Simulation summary

Calculations on CoRh3S8 (R-3m) with rVV10 yield a lowest optical phonon at the zone centre (negative if imaginary) of -109.5 cm⁻¹.